Computed values

* orthorhombic In3Ir (110) surface (space group Pnma), film 11.1 angstroms in thickness: r2SCAN+SOC E_vac − EF 4.22 eV